Calculated properties

transition-state theory on rev-vdW-DF2//r2SCAN+rVV10 predicts that PCl3 adsorbed on amorphous Si3N4 with surface densities of 4.3 NH2 and 4.3 NH per nm² (in-plane cell area 1.16 nm², pressure of the gas 10 Pa) (remark: not checked against measurements; one patch of a glass that a learned potential made; the adsorbed molecule has a nearly broken bond; the slab has a lower form) has a log10 of the equilibrium fractional coverage by the intact molecule at 250 °C, ignoring reactions of -5.3.